Simulation summary

We ran r²SCAN+rVV10 on Ag5VS4Cl2 (Amm2) and found that its hole effective mass in the heaviest direction is 2.42 m_e, its energy separation between the highest and second-highest valence bands at the VBM k-point is 0.27 eV, its minimum CB to CB+1 separation ΔE_min around the CBM is 0.19 eV, its minimum energy spacing between the highest and second-highest valence bands near the band edge is 0.09 eV, its mean effective mass m* of the heavier charge carrier is 0.71 m_e and its contrast in directionality between electrons and holes is 3.1.

When MgCuP (Pnma) is calculated with r²SCAN+rVV10, the εs is 21.3.

When Ga2SiO5 (P-1) is calculated with r2SCAN meta-GGA, the electron DOS mass is 0.35 m_e, the smallest principal value of the conduction-band effective mass tensor is 0.34 m_e, the largest principal value of the conduction-band effective mass tensor is 0.38 m_e, the splitting between the lowest and next conduction bands at the conduction band minimum is 1.87 eV, the hole density-of-states effective mass is 4.82 m_e and the smallest principal effective mass of holes is 2.15 m_e.

We ran r2SCAN meta-GGA on PbReO4Cl (P3m1) and found that its calculated density is 6.50 g/cm³, its energy relative to competing phases is 43 meV/atom and its cohesive energy of the solid is 4.92 eV per atom.